Calculated properties

At the DFT-r2SCAN level, Li16Cu32GaGe3Si12 (space group Fmmm) shows a transparency bandwidth above the lowest plasmon energy of 0.00 eV, a width of the hyperbolic energy window of 0.00 eV, a chroma C* of 49, a CIELAB lightness of 60, a color coordinate a* of 47 and a colour coordinate b* of -13.